Simulation summary

[DFT (r2SCAN)] TiSiC2 [P3m1] (remark: doubtful): average electron effective mass = 0.30 m_0
[HSE06+D3] PbCa₂I₆ [P3̄1m, trigonal], freestanding sheet, 3-layer-thick film: average electron effective mass = 0.69 m_0
[HISS] Al₂NP [Cm, monoclinic]: average electron effective mass = 0.39 m_0
[DFT (r2SCAN)] Ti₂ZrAl₄O₁₂ [R3̄, rhombohedral]: average electron effective mass = 2.75 m_0
[DFT (r2SCAN)] MgTeMoO₆ [P2₁2₁2, orthorhombic]: average electron effective mass = 1.62 m_0
[hybrid DFT (HSE06)] AgInS2O8 [C2/m]: average electron effective mass = 0.50 m_0
[DFT (PBEsol)] Lu₄SrBa₂O₉ [R3, rhombohedral]: average electron effective mass = 0.41 m_0
[MVS] V₂CdCaO₇ [C2, monoclinic]: average electron effective mass = 2.22 m_0